Calculated properties

aqueous reaction of water with the SiGe model cluster Ge(SiH₃)(OH)₂-SiH₃ that breaks the Ge–Si bond, direct mechanism in pure water, no adduct, 4 extra explicit H2O, alternative to the lowest-energy path found / ωB97M-V/C-PCM//B3LYP-D4 (remark: this method missed its lab check; ωB97M-V's barriers for Ge and SiGe are far above those from measured etch rates) / free energy of activation ΔG_act (25 °C, max. rise from reactants or any prior minimum) 162.9 kJ/mol
clean Co(0001), C atom (in C2H6In; bonded to 3 H and In; one of 2 alike) of the adsorbed product of the step InMe3 → InMe2* + Me*, areal coverage of 1.19 per square nanometer / r2SCAN on r2SCAN+rVV10 geometries (remark: the product may have lower forms) / ground-state q_Bader(C) -0.37 e / net Bader charge of the core-ionized carbon atom, core-hole charge included -1.22 e / Bader electrons gained by the adsorbate upon core-hole creation (overestimates the charge transfer) 0.64 / initial-state C 1s CLS range over like atoms (max − min) 0.07 eV
Hf(CH₃)_ads → Hf_ads + CH₃_ads on Hf/N-terminated HfN(100) / harmonic transition-state theory on optB88-vdW//rev-vdW-DF2 (remark: the same calculation in rev-vdW-DF2 missed its lab check on barriers) / log10(kf/s⁻¹) at 200 °C 1.8 / log10(kf/s⁻¹) at 300 °C 3.7 / log10(kf/s⁻¹) at 400 °C 5.1 / log10 of the reverse reaction rate per site in s⁻¹ at unit coverages and 300 °C 7.9
Au(100) slab, initially bare, with F surface coverage of 17.8 atoms per square nanometre, 1.34 nm^2 surface supercell / r2SCAN+rVV10 (remark: a rebuilt layer, which a real surface needn't reach; from a provisional projection) / avg. ICOHP(Au–Au) of intact backbonds before modification (lifted surface Au bound to 4 added F) -0.83 eV / ⟨ICOHP⟩ of intact backbonds to Au after modification (lifted surface Au bound to 4 added F) -0.20 eV
an O vacancy with 2 N in place of 2 O beside it near the interface of amorphous HfO2 on monolayer WS2, 1.1 Å into the amorphous HfO2 from interface 1 / r2SCAN+rVV10 (remark: one site in one model; a metastable level in HSE06; involves a charge at which two N have bonded as N2 or its anion; includes a wider rearrangement of the stack; the same calculation in HSE06 missed its lab check) / E(+2/+1) − Ev, 1L-WS₂ 1.18 eV
gaseous AsBr2, name: arsenic dibromide / binary-encounter-Bethe (BEB) theory on Hartree-Fock orbitals with an ωB97M-V threshold (remark: this method missed its lab check) / σ_max (total electron-impact ionization) 11.7 Å²
Te-site OH substitutional in a freestanding trigonal-prismatic (2H) WTe₂ monolayer / DFT-HSE06 (remark: the same atoms are lower as another defect; such values missed their lab check) / transition level ε(+1/0) measured from the VBM 0.62 eV / transition level ε(+1/0) measured down from the CBM 0.90 eV / CTL (+1/0) w.r.t. vacuum -4.37 eV
cubic rocksalt (B1) AlN with lithium and tantalum substituting 8.33% and 8.33% of the cations, respectively, no applied stress, one SQS realization with cell contents Al₄₀Li₄Ta₄N₄₈ / DFT-r2SCAN (remark: not checked against measurements) / a lattice parameter 4.095 Å
Rh(CH₂CHCH₂)₂(CH₂CHCH)* dissociation into Rh(CH₂CHCH₂)₂* and CH₂CHCH* on Rh(100) / harmonic transition-state theory on rev-vdW-DF2 (remark: this method missed its lab check on barriers; a bond is so stretched that an adsorbate may be little more than its pieces; the path may not begin at the reactant's pose) / log10(kf/s⁻¹) at 200 °C 11.3 / log10(kf/s⁻¹) at 300 °C 11.6 / log10(kf/s⁻¹) at 400 °C 11.9
amorphous TiSi2O6, one N2 molecule, at one cell's bottleneck, in a ring of 3 Ti, 4 Si and 7 O atoms, centred 2.21 Å from the nearest atom of the undisturbed glass, closest contact N to O 2.49 Å / r2SCAN on r2SCAN+rVV10 geometries (remark: not checked against measurements; a learned potential made the glass) / activation energy of permeability (peak of the lowest-barrier path across the glass, gas-phase reference) 1.47 eV / percolation barrier for diffusion through the glass, measured from the deepest site 1.40 eV
monoclinic HfO₂, C–La defect pair (CO–LaHf), charge -2, spin 1/2, on the O site with 4 Hf at a mean 2.20 Å, about C1 symmetry, nucleus: O with 3 Hf at 2.03 to 2.10 Å, 2.84 Å from the atom with the most spin / r2SCAN on HSE06 geometries / e²qQ/h for ¹⁷O -0.60 MHz / atomic spin population (Voronoi partitioning) 0.015 electrons
bare Ta(110), Si atom (in SiH; bonded to H, and to 4 Ta of the surface) of reacted SiH4 (split into SiH (on Ta) and 3 × H (on Ta)), coverage 0.81 per nm² / r2SCAN on r2SCAN+rVV10 geometries (remark: other products may be lower) / ground-state q_Bader(Si) 0.01 e / net Bader charge of the core-ionized silicon atom, core-hole charge included -0.58 e / Bader electrons gained by the adsorbate upon core-hole creation (overestimates the charge transfer) 1.24